1. intermetallic TaWMo (#42), (100) slab, film 7.9 angstroms in thickness: PBEsol electronic DOS in a window of about ±0.2 eV centered on the Fermi energy 0.981 states/eV per atom
2. Ti3CN2 (P-3m1), (10-10) surface, 5.2 Å film: PBEsol electronic DOS in a window of about ±0.2 eV centered on the Fermi energy 0.508 states/eV per atom